Task: estimate the r2SCAN+rVV10 result for free-standing rs-AlN(110) (bulk space group Fm-3m, thickness of 10 cation layers) (2×2 cell, with 2 HF taken up on each face per 46 Å² cell) (remark: not checked against measurements).
Answer: mean bond length in cation layer 1 (counted from the surface, mean of both faces) 1.886 Å, mean bond length in cation layer 2 (counted from the surface, mean of both faces) 2.003 Å, mean bond length in cation layer 3 (counted from the surface, mean of both faces) 2.014 Å, mean bond length in cation layer 4 (counted from the surface, mean of both faces) 2.014 Å and mean bond length in cation layer 5 (counted from the surface, mean of both faces) 2.015 Å